SrPt3As (P4mm) | DFT-r2SCAN | energy of formation -0.79 eV per atom
Au3ScCl6 (P312) | r2SCAN+rVV10 | energy of formation -1.15 eV per atom
Hf5Si3N (P6_3/mcm) | r2SCAN+rVV10 | energy of formation -1.14 eV per atom
CaAl2Te4 (C2/c) | r2SCAN+rVV10 | energy of formation -0.88 eV per atom
ScCl3 (R-3) | rev-vdW-DF2 | energy of formation -2.32 eV per atom [measured: formation enthalpy -944.8 kJ/mol, or -2.448 eV/atom (single crystal, 298 K)]
Li3ZnMoO5 (P-1) | DFT-r2SCAN | energy of formation -2.10 eV per atom
Cs2HfF6 (P-3m1) | PBE0 | energy of formation -3.60 eV per atom
LaTh3C8 (C2) | r2SCAN+rVV10 | energy of formation -0.38 eV per atom
CaY2C6 (C2/m) | DFT-PBEsol | energy of formation -0.13 eV per atom
Ca2PdIn (P4/mmm) | DFT-r2SCAN | energy of formation -0.60 eV per atom
Cs2CdGe4 (Imm2) | r2SCAN+rVV10 | energy of formation -0.16 eV per atom
Ge5Te4I2 (Cm) | optB88-vdW | energy of formation -0.16 eV per atom
Li2Sb (Fm-3m) | DFT-r2SCAN | energy of formation -0.45 eV per atom
SnOF2 (C2/c) | r2SCAN+rVV10 | energy of formation -2.35 eV per atom
Tb2ZnSb4 (P-4m2) | r2SCAN+rVV10 | energy of formation -0.81 eV per atom
LuSn2 (Cmcm) | DFT-r2SCAN | energy of formation -0.51 eV per atom